Relaxed structures from a DFT study of the P vacancy at the P core of the Lomer edge dislocation in InP (F-43m)

They can include metastable forms and reference structures, such as a clean host or a free molecule. Learned potentials proposed many of the starting structures, and made any amorphous part.

The defect in the dipole's cell (In280P279, charge -1), relaxed in r2SCAN:
559
Lattice="20.6708 -20.9767 -2.0937 20.6722 20.9767 2.0832 0 0 16.707" pbc="T T T"
In 20.743 -18.752 0.006
P 18.787 -17.181 0.009
P 22.896 -17.246 0.001
In 21.271 -12.767 -0.001
In 25.407 -12.788 -0.001
In 17.208 -12.662 -0.005
In 13.13 -12.471 -0.016
P 23.352 -11.254 -0.003
P 27.56 -11.326 0
P 19.28 -11.21 -0.004
P 11.021 -11.115 -0.015
P 15.229 -11.115 -0.011
In 8.951 -6.928 -0.009
In 13.087 -6.927 -0.01
In 17.178 -6.844 -0.006
In 21.189 -6.746 -0.004
In 25.348 -6.727 -0.003
In 29.582 -6.607 0.002
In 33.786 -6.597 0.009
P 11.019 -5.541 -0.007
P 6.934 -5.442 -0.006
P 15.104 -5.441 -0.006
P 19.111 -5.235 -0.005
P 23.219 -5.227 -0.004
P 27.394 -5.165 -0.003
P 35.956 -5.126 0.012
P 31.682 -5.001 0.008
In 9.653 -1.233 -0.007
In 12.388 -1.232 -0.004
In 5.75 -0.851 -0.001
In 1.622 -0.766 0.004
In 16.294 -0.848 -0.003
In 20.424 -0.767 -0.003
In 24.586 -0.742 -0.005
In 38.803 -0.726 0.002
In 28.863 -0.536 -0.009
In 34.341 -0.101 0.212
In 33.538 2.32 1.723
In 29.933 2.619 1.899
P 31.845 4.213 1.957
P 20.245 -20.204 2.086
In 23.142 -15.773 2.09
In 19.024 -15.73 2.097
P 25.295 -14.297 2.088
P 21.129 -14.238 2.091
P 17.105 -14.11 2.072
In 19.289 -9.764 2.084
In 23.362 -9.753 2.087
In 27.552 -9.772 2.088
In 31.692 -9.774 2.091
In 11.021 -9.711 2.071
In 15.21 -9.711 2.077
P 8.924 -8.336 2.078
P 13.117 -8.335 2.077
P 17.262 -8.266 2.082
P 21.304 -8.224 2.085
P 25.445 -8.247 2.086
P 29.62 -8.175 2.088
In 11.019 -4.133 2.083
In 7.065 -4.026 2.085
In 14.973 -4.025 2.084
In 18.881 -3.772 2.085
In 22.993 -3.744 2.087
In 27.244 -3.647 2.084
In 36.09 -3.579 2.075
In 31.677 -3.423 2.085
P 9.069 -2.581 2.083
P 12.968 -2.581 2.086
P 5.263 -2.283 2.087
P 16.775 -2.281 2.085
P 20.857 -2.222 2.083
P 25.01 -2.209 2.08
P 38.359 -2.193 2.082
P 29.308 -2.092 2.054
P 34.006 -2.013 2.051
In 8.518 2.014 2.09
In 13.531 2.016 2.089
In 4.24 2.189 2.094
In 17.815 2.191 2.088
In 21.992 2.224 2.087
In 26.089 2.264 2.073
In 37.34 2.31 2.071
P 11.025 3.224 2.091
P 6.481 3.624 2.091
P 15.571 3.624 2.09
P 19.835 3.729 2.088
P 23.967 3.776 2.085
P 27.86 4.024 2.059
P 35.493 3.98 2.071
In 8.95 8.034 2.094
In 13.098 8.035 2.094
In 17.31 8.193 2.092
In 21.445 8.212 2.086
In 25.512 8.312 2.074
In 29.593 8.487 2.062
P 11.023 9.635 2.096
P 15.156 9.655 2.096
P 19.362 9.731 2.091
P 23.439 9.767 2.081
P 27.498 9.851 2.073
In 25.532 14.131 2.078
In 21.515 14.238 2.087
In 17.342 14.282 2.095
P 23.598 15.741 2.084
P 19.484 15.761 2.092
In 31.755 5.654 4.01
In 13.118 -12.496 4.135
P 36.686 0.839 4.148
P 30.57 1.36 4.12
P 32.79 1.355 4.098
In 35.682 5.449 4.118
In 27.717 5.467 4.131
P 29.664 7.034 4.106
P 33.79 7.083 4.132
In 20.71 -18.758 4.173
P 22.871 -17.253 4.174
P 18.731 -17.212 4.173
In 21.267 -12.767 4.178
In 25.404 -12.788 4.176
In 17.195 -12.67 4.155
P 23.349 -11.254 4.176
P 27.558 -11.327 4.176
P 19.27 -11.216 4.169
P 11.022 -11.124 4.154
P 15.214 -11.128 4.157
In 8.952 -6.932 4.169
In 13.086 -6.931 4.168
In 17.177 -6.846 4.172
In 21.189 -6.746 4.174
In 25.35 -6.727 4.175
In 29.583 -6.616 4.176
In 33.796 -6.605 4.179
P 11.019 -5.543 4.17
P 6.936 -5.445 4.172
P 15.102 -5.444 4.172
P 19.11 -5.236 4.174
P 23.22 -5.229 4.176
P 27.399 -5.166 4.173
P 35.963 -5.126 4.165
P 31.686 -5.016 4.167
In 9.651 -1.229 4.171
In 12.389 -1.227 4.174
In 1.578 -0.765 4.178
In 5.731 -0.849 4.176
In 16.309 -0.846 4.174
In 20.461 -0.765 4.171
In 24.672 -0.731 4.164
In 28.961 -0.65 4.156
In 34.383 -0.662 4.207
In 38.695 -0.716 4.167
P 7.941 0.621 4.176
P 14.099 0.621 4.176
P 3.766 0.74 4.178
P 18.275 0.742 4.174
P 22.465 0.772 4.171
P 26.68 0.829 4.162
In 11.025 4.822 4.181
In 6.667 5.117 4.181
In 15.384 5.119 4.179
In 19.582 5.205 4.176
In 23.708 5.239 4.171
P 8.927 6.465 4.182
P 13.122 6.466 4.182
P 17.427 6.682 4.18
P 21.598 6.736 4.175
P 25.618 6.873 4.158
In 15.159 11.212 4.183
In 19.343 11.237 4.178
In 23.422 11.215 4.168
In 27.506 11.259 4.159
P 25.454 12.706 4.166
P 13.089 12.808 4.186
P 17.258 12.75 4.181
P 21.406 12.758 4.175
In 19.705 17.244 4.184
In 23.826 17.205 4.174
P 21.85 18.756 4.173
In 11.019 -9.724 6.246
In 15.202 -9.724 6.248
In 26.095 2.247 6.248
In 37.281 2.24 6.237
In 29.921 2.739 6.203
In 33.461 2.741 6.174
P 27.812 4.057 6.24
P 35.571 4.056 6.24
P 31.692 4.459 6.204
In 25.517 8.312 6.243
In 29.617 8.451 6.19
P 27.519 9.828 6.229
P 20.24 -20.205 6.264
In 23.132 -15.777 6.262
In 19.005 -15.748 6.258
P 25.288 -14.3 6.263
P 21.113 -14.25 6.261
P 17.112 -14.094 6.253
In 19.286 -9.764 6.254
In 23.362 -9.752 6.263
In 27.553 -9.774 6.265
In 31.694 -9.775 6.268
P 8.925 -8.345 6.253
P 13.112 -8.343 6.253
P 17.253 -8.274 6.257
P 21.302 -8.225 6.261
P 25.446 -8.247 6.264
P 29.621 -8.178 6.266
In 11.02 -4.133 6.259
In 7.065 -4.025 6.26
In 14.974 -4.023 6.259
In 18.888 -3.769 6.26
In 23.005 -3.737 6.26
In 27.253 -3.653 6.26
In 36.127 -3.648 6.277
In 31.682 -3.496 6.277
P 9.071 -2.581 6.259
P 12.968 -2.581 6.262
P 5.261 -2.283 6.264
P 16.779 -2.281 6.261
P 20.867 -2.221 6.26
P 25.032 -2.203 6.257
P 38.346 -2.195 6.26
P 29.352 -2.11 6.26
P 34.02 -2.118 6.305
In 8.509 2.013 6.265
In 13.535 2.015 6.265
In 4.221 2.186 6.267
In 17.823 2.189 6.263
In 22.001 2.219 6.26
P 11.022 3.223 6.268
P 6.468 3.621 6.267
P 15.576 3.623 6.267
P 19.843 3.727 6.264
P 23.977 3.77 6.259
In 8.949 8.034 6.271
In 13.099 8.036 6.271
In 17.312 8.193 6.268
In 21.448 8.212 6.262
P 11.023 9.635 6.272
P 15.158 9.657 6.271
P 19.364 9.731 6.267
P 23.443 9.766 6.255
In 25.534 14.128 6.256
In 21.518 14.235 6.265
In 17.344 14.277 6.266
P 23.6 15.739 6.262
P 19.486 15.756 6.27
In 21.268 -12.771 8.345
In 17.206 -12.652 8.335
In 13.12 -12.483 8.345
P 23.349 -11.257 8.348
P 19.28 -11.208 8.345
P 11.019 -11.118 8.342
P 15.217 -11.121 8.344
In 8.951 -6.935 8.342
In 13.086 -6.934 8.341
In 17.178 -6.846 8.342
In 21.191 -6.744 8.348
P 11.018 -5.546 8.345
P 6.936 -5.447 8.346
P 15.102 -5.445 8.346
P 19.112 -5.236 8.347
P 23.224 -5.225 8.349
In 9.651 -1.228 8.347
In 12.389 -1.227 8.35
In 20.465 -0.765 8.349
In 24.676 -0.733 8.347
In 28.958 -0.642 8.344
P 22.471 0.772 8.349
P 26.686 0.831 8.345
P 36.692 0.834 8.347
P 30.572 1.38 8.322
P 32.801 1.373 8.299
In 23.703 5.235 8.347
In 27.693 5.489 8.327
In 35.686 5.487 8.327
In 31.693 5.803 8.302
P 25.597 6.887 8.338
P 29.589 7.115 8.319
P 33.795 7.117 8.329
In 23.426 11.212 8.345
In 27.516 11.239 8.32
P 25.465 12.694 8.337
In 23.825 17.206 8.349
In 20.712 -18.76 8.352
P 22.87 -17.253 8.351
P 18.735 -17.208 8.351
In 25.406 -12.788 8.35
P 27.56 -11.325 8.354
In 25.352 -6.725 8.351
In 29.58 -6.628 8.361
In 33.801 -6.624 8.366
P 27.405 -5.164 8.351
P 35.973 -5.153 8.374
P 31.689 -5.038 8.372
In 1.575 -0.765 8.356
In 5.729 -0.848 8.352
In 16.312 -0.846 8.35
In 38.704 -0.73 8.351
In 34.422 -0.64 8.382
P 7.939 0.62 8.353
P 14.101 0.621 8.352
P 3.762 0.74 8.355
P 18.279 0.741 8.351
In 11.023 4.822 8.356
In 6.661 5.116 8.356
In 15.384 5.119 8.355
In 19.581 5.204 8.352
P 8.924 6.464 8.358
P 13.121 6.467 8.359
P 17.426 6.683 8.357
P 21.595 6.737 8.352
In 15.162 11.211 8.36
In 19.344 11.237 8.355
P 13.092 12.806 8.361
P 17.26 12.75 8.358
P 21.41 12.755 8.353
In 19.703 17.248 8.355
P 21.846 18.756 8.351
P 20.247 -20.201 10.444
In 23.142 -15.774 10.436
In 19.027 -15.737 10.432
P 25.295 -14.297 10.438
P 21.129 -14.241 10.435
P 17.138 -14.076 10.431
In 19.289 -9.765 10.436
In 23.362 -9.755 10.436
In 27.555 -9.772 10.445
In 11.018 -9.713 10.431
In 15.211 -9.71 10.43
P 8.922 -8.338 10.433
P 13.115 -8.338 10.432
P 17.262 -8.266 10.433
P 21.304 -8.226 10.435
P 25.446 -8.248 10.437
In 11.019 -4.135 10.433
In 7.064 -4.026 10.434
In 14.975 -4.024 10.433
In 18.887 -3.77 10.435
In 23.005 -3.737 10.437
In 27.252 -3.651 10.439
P 9.07 -2.583 10.434
P 12.968 -2.582 10.437
P 5.26 -2.284 10.44
P 16.779 -2.282 10.437
P 20.866 -2.221 10.438
P 25.031 -2.202 10.438
P 38.346 -2.194 10.447
P 29.35 -2.104 10.438
In 8.508 2.013 10.441
In 13.534 2.015 10.441
In 4.22 2.186 10.444
In 17.821 2.188 10.439
In 21.999 2.218 10.438
In 26.092 2.247 10.438
In 37.289 2.248 10.435
In 29.91 2.755 10.42
In 33.459 2.758 10.376
P 11.022 3.222 10.443
P 6.467 3.621 10.443
P 15.575 3.623 10.442
P 19.841 3.727 10.44
P 23.974 3.77 10.436
P 27.801 4.065 10.423
P 35.574 4.063 10.429
P 31.686 4.471 10.413
In 8.95 8.035 10.447
In 13.098 8.038 10.448
In 17.309 8.196 10.445
In 21.44 8.217 10.439
In 25.51 8.312 10.434
In 29.587 8.497 10.417
P 19.357 9.739 10.448
P 23.437 9.767 10.435
P 27.49 9.856 10.426
In 25.538 14.121 10.426
In 21.518 14.238 10.439
P 23.604 15.735 10.435
P 19.485 15.76 10.445
In 31.695 -9.772 10.45
P 29.623 -8.172 10.457
In 36.12 -3.639 10.467
In 31.685 -3.487 10.465
P 34.021 -2.089 10.486
P 11.024 9.639 10.452
P 15.156 9.661 10.452
In 17.356 14.261 10.456
In 20.742 -18.751 12.528
P 18.777 -17.186 12.524
P 22.893 -17.246 12.526
In 21.271 -12.767 12.526
In 25.406 -12.788 12.528
In 17.203 -12.659 12.535
In 13.129 -12.471 12.523
P 23.352 -11.254 12.525
P 27.56 -11.327 12.531
P 19.279 -11.211 12.526
P 11.022 -11.115 12.521
P 15.226 -11.113 12.52
In 8.95 -6.93 12.521
In 13.087 -6.929 12.519
In 17.179 -6.844 12.522
In 21.19 -6.747 12.523
In 25.35 -6.729 12.524
In 29.589 -6.603 12.547
P 11.018 -5.543 12.522
P 6.933 -5.444 12.523
P 15.104 -5.443 12.522
P 19.113 -5.235 12.523
P 23.221 -5.229 12.522
P 27.398 -5.165 12.527
In 9.65 -1.23 12.522
In 12.388 -1.229 12.525
In 1.578 -0.767 12.536
In 5.731 -0.85 12.529
In 16.308 -0.847 12.527
In 20.46 -0.766 12.527
In 24.669 -0.731 12.531
In 28.948 -0.65 12.536
In 38.71 -0.722 12.536
P 7.941 0.62 12.53
P 14.098 0.621 12.528
P 3.765 0.74 12.533
P 18.274 0.741 12.527
P 22.463 0.772 12.526
P 26.677 0.834 12.529
P 36.698 0.848 12.536
P 32.766 1.333 12.47
P 30.547 1.385 12.518
In 11.024 4.822 12.531
In 6.666 5.117 12.531
In 15.381 5.119 12.53
In 19.576 5.205 12.527
In 23.696 5.241 12.522
In 27.698 5.468 12.535
In 35.715 5.518 12.504
In 31.676 5.786 12.532
P 8.927 6.465 12.534
P 13.12 6.467 12.534
P 17.422 6.684 12.532
P 21.589 6.739 12.525
P 25.603 6.878 12.522
P 29.583 7.112 12.516
P 33.785 7.101 12.523
In 15.16 11.215 12.545
In 19.337 11.243 12.541
In 23.419 11.215 12.523
In 27.505 11.257 12.519
P 25.453 12.705 12.52
P 21.405 12.758 12.528
In 19.703 17.248 12.533
In 23.825 17.204 12.523
P 21.846 18.756 12.528
In 33.795 -6.588 12.554
P 35.945 -5.083 12.602
P 31.692 -4.988 12.584
In 34.44 -0.653 12.602
P 13.091 12.814 12.559
P 17.252 12.762 12.559
In 33.516 2.916 14.302
P 20.312 -20.192 14.621
In 23.145 -15.773 14.617
In 19.028 -15.73 14.622
P 25.298 -14.296 14.617
P 21.133 -14.238 14.615
P 17.116 -14.099 14.617
In 19.291 -9.763 14.614
In 23.363 -9.754 14.615
In 27.553 -9.772 14.619
In 31.693 -9.773 14.623
In 11.021 -9.708 14.608
In 15.211 -9.709 14.61
P 8.923 -8.335 14.61
P 13.118 -8.334 14.609
P 17.264 -8.265 14.611
P 21.305 -8.224 14.614
P 25.446 -8.247 14.615
P 29.621 -8.175 14.626
In 11.018 -4.133 14.611
In 7.064 -4.026 14.611
In 14.973 -4.025 14.611
In 18.881 -3.772 14.613
In 22.991 -3.745 14.61
In 27.239 -3.649 14.615
P 9.069 -2.582 14.611
P 12.968 -2.582 14.613
P 5.261 -2.283 14.619
P 16.775 -2.281 14.616
P 20.857 -2.222 14.616
P 25.008 -2.208 14.616
P 38.358 -2.184 14.629
P 29.299 -2.087 14.64
In 8.517 2.013 14.617
In 13.529 2.015 14.616
In 4.238 2.188 14.619
In 17.811 2.19 14.614
In 21.983 2.223 14.611
In 26.07 2.266 14.619
In 37.359 2.254 14.621
P 11.023 3.224 14.619
P 6.479 3.623 14.619
P 15.568 3.624 14.618
P 19.829 3.73 14.615
P 23.954 3.779 14.609
P 27.839 4.026 14.608
P 35.649 4.089 14.618
P 31.617 4.409 14.629
In 8.95 8.033 14.623
In 13.098 8.035 14.625
In 17.309 8.193 14.623
In 21.444 8.213 14.616
In 25.51 8.314 14.609
In 29.596 8.488 14.619
P 11.023 9.635 14.629
P 15.155 9.657 14.629
P 19.36 9.731 14.623
P 23.437 9.768 14.612
P 27.497 9.851 14.609
In 25.53 14.13 14.607
In 21.513 14.236 14.617
P 23.596 15.74 14.613
P 19.482 15.76 14.621
In 36.055 -3.512 14.702
In 31.687 -3.374 14.669
In 17.326 14.301 14.651
P 33.986 -1.863 14.825
In 29.897 2.592 14.758
P 7.952 0.623 16.707
P 14.091 0.623 16.706
P 3.795 0.744 16.71
P 18.252 0.744 16.704
P 22.411 0.776 16.702
P 26.553 0.822 16.698
P 36.87 0.867 16.706
P 30.685 1.162 16.669
In 11.024 4.822 16.709
In 6.668 5.117 16.709
In 15.381 5.118 16.709
In 19.578 5.204 16.706
In 23.701 5.24 16.702
In 27.697 5.462 16.691
In 31.724 5.757 16.728
P 8.928 6.465 16.711
P 13.12 6.466 16.712
P 17.423 6.682 16.71
P 21.592 6.737 16.704
P 25.607 6.878 16.694
P 29.613 7.076 16.694
P 33.802 7.112 16.688
In 15.156 11.213 16.718
In 19.341 11.238 16.71
In 23.42 11.216 16.7
In 27.504 11.261 16.694
P 25.452 12.708 16.697
P 13.088 12.811 16.724
P 17.255 12.751 16.719
P 21.405 12.758 16.706
In 19.701 17.245 16.708
In 23.824 17.205 16.701
P 21.847 18.757 16.709
In 35.69 5.476 16.763
